Computed values

Within r2SCAN+U, monoclinic Ba1 Mn3 O14 P4 (space group #14) is found to have an energy separation between the spin-up and spin-down valence band maxima of 0.25 eV and an opposite-spin conduction band edge above the CBM of 0.21 eV. triclinic O7 P2 Ru1 (space group #2) was studied in DFT-r2SCAN, where its density of states effective mass for electrons equals 5.6 m_e, its electron effective density of states (Nc) at 300 K equals 3.3e+20 cm^-3, its energy difference from the first conduction band to the next with the same spin equals 0.04 eV, its hole DOS effective mass equals 20 m_e, its effective density of states at the valence band edge at 300 K equals 2.2e+21 cm^-3 and its energy offset ΔE to the next same-spin valence band equals 0.04 eV. Within DFT-r2SCAN, Pd5Au2Zn2 (space group C2/m) is found to have a V/N of 15.1 Å³/atom. Within r2SCAN+rVV10, monoclinic Ac1 Pu2 Se6 Tl3 (space group #12) is found to have a total magnetic moment per atom of 0.00 Bohr magnetons per atom. Within r2SCAN+rVV10, monoclinic Ag1 Te1 (space group #12) is found to have a N(EF) including spin-orbit coupling of 0.38 per eV per atom. Within DFT-r2SCAN, orthorhombic Ag2 Al1 Ca1 (space group #62) is found to have a N_3d(EF) of Ca in states/(eV·Ca atom) of 0.32, a N_4d(EF) of Ag in states/(eV·Ag atom) of 0.044 and a N_3p(EF) of Al in states/(eV·Al atom) of 0.55. rhombohedral Rb3 Sc3 Se8 Sn1 (space group #166) was studied in r2SCAN+rVV10, where its ⟨q_Bader⟩(Rb) equals 0.80 e, its ⟨q_Bader⟩(Sc) equals 1.83 e, its ⟨q_Bader⟩(Sn) equals 1.39 e and its ⟨q_Bader⟩(Se) equals -1.16 e. orthorhombic Si5 Y6 (space group #72) was studied in DFT-r2SCAN, where its volume-normalized absorption cross section of a small nanosphere in water (400–700 nm) equals 15 μm²/μm³ and its volume-normalized absorption cross section of a small nanosphere in water (700–1350 nm) equals 5.4 μm²/μm³. triclinic La1 Sc2 Y4 (space group #1) was studied in DFT-r2SCAN, where its N_5d(EF) of La in states/(eV·La atom) equals 0.84, its N_4f(EF) of La in states/(eV·La atom) equals 0.11, its N_4d(EF) of Y in states/(eV·Y atom) equals 0.93 and its N_3d(EF) of Sc in states/(eV·Sc atom) equals 1.06. monoclinic Ga₂S₃ was studied in DFT-r2SCAN, where its mean Ga Bader volume equals 12.6 Å3 and its mean S Bader volume equals 28.0 Å3. Within DFT-r2SCAN, Y2NiCu4Ga3 (space group P-4m2) is found to have a mean Y Bader volume of 15.6 Å3, a mean Ni Bader volume of 15.6 Å3, a mean Cu Bader volume of 16.1 Å3 and a mean Ga Bader volume of 17.4 Å3. Within r2SCAN+rVV10, monoclinic Au2 Ba1 Bi2 (space group #11) is found to have a Re εr at 633 nm wavelength of 1.8 and an imaginary part of the dielectric constant at a wavelength of 633 nm of 16. NaCaBeF5 (space group C2/c) was studied in DFT-r2SCAN, where its mean Na Bader volume equals 9.5 Å3, its mean Ca Bader volume equals 11.6 Å3, its mean Be Bader volume equals 1.3 Å3 and its mean F Bader volume equals 17.1 Å3. Within DFT-r2SCAN, monoclinic Al1 Ca4 P1 (space group #13) is found to have a 11 component of the elastic stiffness tensor in Voigt notation of 54.5 GPa, a 12 component of the elastic stiffness tensor in Voigt notation of 14.7 GPa, a 13 component of the elastic stiffness tensor in Voigt notation of 18.2 GPa, a 22 component of the elastic stiffness tensor in Voigt notation of 45.6 GPa, a 23 component of the elastic stiffness tensor in Voigt notation of 13.7 GPa and a 33 component of the elastic stiffness tensor in Voigt notation of 58.3 GPa. Within r2SCAN+rVV10, Mn3TeS8 (space group R-3m) is found to have a m(Mn) of 3.12 Bohr magnetons. Within r2SCAN+rVV10, tetragonal Cl5 I2 K2 Pu2 (space group #139) is found to have a formation energy per atom of -2.11 eV atom⁻¹.